With ωB97M-V/SMD//B3LYP-D4 with no outer waters, we obtain for [Sn(C<sub>2</sub>H<sub>6</sub>O<sub>7</sub>P<sub>2</sub>)(OH)(H<sub>2</sub>O)]⁻ dissolved in water (distorted seesaw, singlet, ligand bound by 2 phosphoryl O, protonated at alcohol O and phosphoryl O ×2; ligand, in any protonation state: 1-hydroxyethane-1,1-diphosphonate) a net atomic charge of tin from intrinsic atomic orbitals of 1.10 e, an IAO-based charge of coordinated 1-hydroxyethane-1,1-diphosphonate of -1.71 e, an IAO-derived charge of the aquo ligand of 0.08 e, a hydroxide ligand IAO charge of -0.47 e and an IAO charge on the most positive H of 0.420 e.